Calculated properties

At the PBEsol+SOC level, the (311) surface of Cr (space group Im-3m) (3.8 Å film) (remark: doubtful) shows a magnetization M of 0.45 Bohr magnetons per atom. In experiments on Mn3Ge (D0_22, I4/mmm), the saturation moment per atom is 0.23 μB (298 K, composition Mn3.4Ge). At the HSE06 level, rhombohedral Mn3Ge (space group R-3m, rhombohedral) shows a magnetization M of 3.27 Bohr magnetons per atom. At the r2SCAN level, the (101) facet of tetragonal CuCo4 (space group I4/m, tetragonal) (8.9 Å thick film) shows a magnetization M of 1.52 Bohr magnetons per atom. According to HSE06, the (001) surface of rock-salt CrN (space group Fm-3m) (18.2 Å film) (remark: not the ground state) has a magnetization M of 1.49 Bohr magnetons per atom. At the HISS level, CrRh2Te4 (space group C2/m) shows a magnetization M of 0.58 Bohr magnetons per atom. According to HSEsol, trigonal RuLiRbF6 (space group P312, trigonal) has a magnetization M of 0.22 Bohr magnetons per atom. At the vdW-DF level, orthorhombic FeYO3 (space group Pnma, orthorhombic) shows a magnetization M of 0.55 Bohr magnetons per atom. At the PBEsol level, orthorhombic Rh7CoW (space group Fmm2, orthorhombic) shows a magnetization M of 0.10 Bohr magnetons per atom. According to HSEsol, tetragonal Ti2Eu2O5 (space group P4/mmm, tetragonal) has a magnetization M of 1.57 Bohr magnetons per atom. At the PBEsol level, the (10-10) facet of hexagonal AlFe3Y2 (space group P63/mmc, hexagonal) (13.4 Å thick film) shows a magnetization M of 0.76 Bohr magnetons per atom. According to PBEsol, the (100) facet of tetragonal MnGe2 (space group I4/mcm, tetragonal) (11.7 Å thick film) has a magnetization M of 0.48 Bohr magnetons per atom. According to r2SCAN+D3(BJ)-ATM, the (10-10) facet of hexagonal VCsI3 (space group P63/mmc, hexagonal) (20.7 Å thick film) (remark: not the ground state) has a magnetization M of 0.60 Bohr magnetons per atom.